ordered Cd0.2Zn0.8Se0.3S0.5Te0.2 (C2) | DFT (LDA) | mean electron effective mass 0.10 electron masses
Pb4CdS5 (I4/m) | DFT (LDA) | mean electron effective mass 0.20 electron masses
CuAg3Al4O8 (R-3m) | DFT (LDA) | mean electron effective mass 0.54 electron masses
YGe2NbO6 (Amm2) | r²SCAN+D3(BJ)-ATM | mean electron effective mass 0.67 electron masses
Cd6S5O (R3) | optB88-vdW | mean electron effective mass 0.09 electron masses
Sn2ZrF8 (C2/m) | hybrid DFT (HSE06) (remark: doubtful) | mean electron effective mass 1.19 electron masses
ordered Sn0.5Ge0.5SSe (P21/m), 2D sheet, thickness 1 layer | hybrid DFT (HSE06) (remark: doubtful) | mean electron effective mass 0.35 electron masses
Mg2Sn3O8 (C2/m) | DFT (PBEsol) | mean electron effective mass 0.29 electron masses